Simulation summary

low-density non-crystalline InGaZnO4 (mass density 5.53 g/cm³), O atom (bonded to 1 In, 1 Ga and 1 Zn; 3.97 Å from the defect) at interstitial H (charge -1; as a hydroxyl; nearest metals Ga at 2.3 Å, Zn at 2.6 Å, In at 2.8 Å, In at 2.8 Å and Zn at 2.9 Å) | r2SCAN meta-GGA (remark: not checked against measurements; a learned potential made the glass; it may ionize in a larger cell; metals trap two of the electrons, and in HSE06 such forms are almost never as stable as charge +1; includes a lasting rearrangement of the glass; without the cell's charged background, about 0.2 eV higher per unit of positive charge; with the core hole its sign may differ) | O 1s BE shift (initial state only) vs. mean O BE of the defect-free film: -0.46 eV | O 1s binding energy shift in the initial-state approximation, relative to the same atom without the defect: 0.02 eV